[r2SCAN] Bi3AuSe2 in P-3m1: atomic volume = 28.4 Å³/atom